[HSE06 hybrid DFT] Er1 Mg3 (Fm-3m): magnetic moment = 0.8 μ_B/atom
[DFT-LDA] osmium dioxide (P4_2/mnm), applied [110]–[001] shear of +5.4%: mean density of states in a window of roughly ±0.2 eV centred on E_F = 0.534 states/eV per atom
[r2SCAN meta-GGA] Hf1 O4 Sn1 (Cmmm), +0.5% (001) biaxial strain: a = 6.803 Å, b-axis lattice constant = 6.853 Å, lattice parameter c = 3.187 Å, mass density = 8.073 g/cm3, average nearest-neighbor distance = 2.075 Å, minimum first-shell distance around O = 2.072 Å
[PET-MAD-S 1.6 (machine-learned potential)] Ca3 O1 Si1 (Imma), (001) in-plane biaxial strain of +2%, no out-of-plane cell relaxation: E_strained − E_unstrained = 7.962 meV per atom, ⟨σ_∥⟩ (tension positive) = 2.924 GPa
[DFT (PBEsol)] Cd2 Pb2 S3 Se1 (R-3m) (remark: doubtful): average ε_∞ = 14.59, average lattice thermal conductivity at room temperature = 1.232 W m-1 K-1, in-plane (⊥ c) lattice thermal conductivity at room temperature = 1.248 W m-1 K-1, lattice thermal conductivity κ_L along c at room temperature = 1.202 W m-1 K-1, average lattice thermal conductivity of the isotopically pure crystal at room temperature = 1.234 W m-1 K-1, direction-averaged n(0) = 3.819
[DFT (PBEsol)] Mn1 Os5 V4 (Amm2): speed of sound (longitudinal, polycrystalline) = 5.692 km/s, isotropic aggregate V_S = 2.988 km/s, θ_D from elastic constants = 420.6 K
[r2SCAN meta-GGA] LT-TiPtGe, -1.5% (110) biaxial strain: mass density = 10.13 g/cm3, average nearest-neighbor distance = 2.548 Å, minimum first-shell distance around Ge = 2.549 Å, distance from germanium to the furthest atom in its first coordination sphere = 2.574 Å, strain perpendicular to the (110) plane = 1.277 %
[PBEsol+SOC] Co1 Ge1 Mn2 (F-43m), under uniaxial strain of +0.75% in the [001] direction (remark: doubtful): theoretical band gap E_g = 0.0 eV
[r2SCAN meta-GGA] Ni1 V1 (Pm-3m) (remark: doubtful: the cell is unstable against strain in DFT): elastic tensor component C11 = 142.3 GPa, elastic tensor component C12 = 207.6 GPa, elastic tensor component C44 = 120.4 GPa
[DFT (PBEsol)] Al2 Cu2 S3 Te1 (C2), (100) in-plane biaxial strain of +2.25%, no out-of-plane cell relaxation: E_strained − E_unstrained = 10.11 meV per atom, ⟨σ_∥⟩ (tension positive) = 3.426 GPa
[r2SCAN meta-GGA] Cl2 I1 Li1 (P6_3/mmc) (remark: doubtful): average ε_∞ = 3.663, direction-averaged n(0) = 1.914
[DFT (PBEsol)] In4Ga2P3As3 (Pmm2): isotropic aggregate V_S = 2.557 km/s, θ_D from elastic constants = 290.6 K
[r2SCAN meta-GGA] ordered ZnS0.25Se0.75 (I-42m), under uniaxial strain of -1% in the [001] direction: theoretical minimum direct band gap = 2.020 eV
[HSE06 hybrid DFT] Au3AgNi2 (P4/mmm) (remark: doubtful: the cell isn't fully relaxed): mean density of states in a window of roughly ±0.2 eV centred on E_F = 0.241 states/eV per atom, spin polarization around the Fermi energy = -7.88 %, largest single-site spin moment (m_max) = 1.014 μB
[DFT (PBEsol)] ScRh2Si2 (I4/mmm): intrinsic resistivity at 300 K = 17 uOhm cm
[DFT-LDA] Ga4 S2 Se1 Te1 (Cm), (100) in-plane biaxial strain of +2%, no out-of-plane cell relaxation: theoretical band gap E_g = 0.4 eV